DFT results

At the DFT-LDA level, Sc4Te2Se [R-3m] (-1% biaxial strain in the (0001) plane) shows a N(E) within ~0.2 eV of EF of 0.994 states/eV per atom.
According to DFT (PBEsol), CoMoGe₂ [P2₁] (uniaxial [010] strain of +2%) has a N(E) within ~0.2 eV of EF of 0.877 states/eV per atom, a strain energy of 3.668 meV atom⁻¹ and a uniaxial tensile stress (negative in compression) of 4.329 GPa.
At the revPBE level, ordered Zr₀.₄Ti₀.₆N [I4/mmm] (ε_biax = -0.75% in the (001) plane) shows a N(E) within ~0.2 eV of EF of 0.406 states/eV per atom.
At the rSCAN level, a 2D form of ZrTe₂ (biaxial strain ε∥ = -0.75%) shows a N(E) within ~0.2 eV of EF of 0.304 states/eV per atom.